tetragonal HfSiS(001) on a cubic Sc2O3(100) substrate was studied in r2SCAN+rVV10, where its shortest interatomic distance across the interface equals 2.01 Å and its interface dipole barrier equals 0.70 eV.
Within r2SCAN+rVV10, Pm-3m ScRh3(100) on R-3m Ti8C5(01-12) is found to have a work of separation (WoS) of 4.39 J/m², a shortest interatomic distance across the interface of 2.03 Å and a V_CPD of 1.29 eV.
monoclinic MoTe2(001) on a tetragonal Na2HgO2(001) substrate was studied in r2SCAN+rVV10 (remark: this method failed a lab check: work of separation), where its work of separation (WoS) equals 0.30 J/m².
Within r2SCAN+rVV10, tetragonal HfH2(101) on a hexagonal WN(10-10) substrate is found to have a work of separation (WoS) of 2.81 J/m², a shortest interatomic distance across the interface of 2.14 Å and a V_CPD of -1.31 eV.
Within r2SCAN+rVV10, rhombohedral PdCoO2(0001) on an orthorhombic SnWO4(010) substrate (remark: this method failed a lab check: work of separation) is found to have a work of separation (WoS) of 1.74 J/m².
Within r2SCAN+rVV10 with HSE06 band edges, monolayer PtSe2 on VSe2 (remark: this method failed a lab check: a barrier's change between two contacts, against spectra) is found to have a barrier height ΦBn of 0.991 eV and a barrier height ΦBp of 0.75 eV.
R3c LiTaO3(11-20) on Fm-3m Rh(110) was studied in r2SCAN+rVV10 (remark: this method missed its lab check), where its static dielectric constant κ of the film's parent bulk crystal perpendicular to the interface equals 37.6 and its bulk ε∞,zz of the film material (z along the film normal) equals 4.67.
the Sb(0001)–Ca-terminated CaTiO3(010) interface was studied in r2SCAN+rVV10 with HSE06 band edges, where its barrier height ΦBn equals 2.37 eV.
hexagonal YSi2(11-20) on a cubic HfO2(111) substrate was studied in r2SCAN+rVV10 (remark: this method failed a lab check: work of separation), where its work of separation (WoS) equals 0.83 J/m².
In experiments on the interface of GaAs with CuBr, the valence band offset is 0.85 eV (GaAs's edge is the higher, photoemission) and the conduction band offset is 0.74 eV (CuBr's edge is the higher, photoemission). Within r2SCAN+rVV10 with dielectric-dependent hybrid r2SCAN band edges, F-43m CuBr(110) on F-43m GaAs(110) (remark: not checked against measurements) is found to have a band offset VBM(CuBr) − VBM(GaAs) of -0.78 eV and a band offset CBM(CuBr) − CBM(GaAs) of 0.55 eV.
Al on 3C-SiC(001) was studied in r2SCAN, where its interfacial energy per unit area (γ_int) equals 1.96 J/m².
tetragonal Sn(101) on a trigonal Sc2C(0001) substrate was studied in r2SCAN+rVV10, where its work of separation (WoS) equals 2.85 J/m², its shortest interatomic distance across the interface equals 3.02 Å and its V_CPD equals 0.13 eV.